| compound | symmetry | system | functional | conduction band minimum below the vacuum level [eV] |
|---|---|---|---|---|
| GeBiInSe4 | - | 2D sheet | optB88-vdW | 5.3 |
| akimotoite (magnesium metasilicate) | - | (10-11) surface, film thickness 15.6 Å | LDA | 2.4 |
| rhombohedral diindium trisulfide | R-3m | 2D sheet, 2L | r²SCAN+D3(BJ) | 5.8 |
| SiO2 | - | (0001) film, about 7 Å thick, with S for the outermost O | HSE06@PBE | 3.9 |